First-principles data

* hydroxylated α-cristobalite SiO2(101) (4.9 OH/nm², single silanols), etch step (*O)3SiCl + HF(g) + H2O(g) → (*O)3SiF + HCl(g) + H2O(g) (HF replacing Cl, with H2O as the proton's relay), 1.63 nm² cell: HSE06-D3(BJ)//r2SCAN+rVV10 with a CCSD(T) cluster correction (remark: not checked against measurements) coadsorption energy E_coads of both reactant molecules (negative = bound) -1.13 eV, overall reaction energy (isolated reactants to isolated products) -0.44 eV
* Si(111) surface with each topmost Si atom bonded to one H atom, etch step (*Si)SiI3 + HF(g) + H2O(g) → *SiH + H2O(g) + SiI3F(g) (HF breaking the last Si-Si back bond, with H2O as the proton's relay), 1.15 nm² cell: RPBE//r2SCAN+rVV10 (remark: not checked against measurements) coadsorption energy E_coads of both reactant molecules (negative = bound) -0.28 eV, overall reaction energy (isolated reactants to isolated products) -1.58 eV, adsorbed product complex energy with respect to the isolated reactants -1.39 eV, energy change on desorption of both gaseous product molecules -0.20 eV